DFT results

Formula & Symmetry & Method & Result \\
\hline
ScNa3Sb2Se6 & C2/m & r2SCAN+rVV10 & unsigned quadrupole coupling constant (QCC) of Sb 4.36 MHz; position of the highest-frequency peak in the antimony NQR spectrum 1.22 MHz \\
Sc2AsSe & R-3m & r²SCAN & unsigned quadrupole coupling constant (QCC) of As 2.83 MHz; position of the highest-frequency peak in the arsenic NQR spectrum 1.41 MHz; principal EFG component Vzz at the Se site -0.04 ×10²¹ V/m²; ηQ(Se) 0.00 \\